Sc2NaCuO4 (R-3m), 1 + 1 superlattice
functional: SevenNet-l3i5 (machine-learned potential)
elastic constant C11: 182.3 GPa
elastic constant C12: 60.22 GPa
elastic constant C13: 50.94 GPa
elastic constant C33: 269.4 GPa
elastic constant C44: -159.6 GPa

TiPdSi (P63mc)
functional: DFT-PBEsol
formation energy: -0.80 eV/atom

Cd2 Ga1 Li1 S4 (I-42m)
functional: B3LYP
computed band gap: 3.37 eV

Ag2 I6 Te1 (P-31m)
functional: HSE06+D3
computed smallest direct gap: 2.147 eV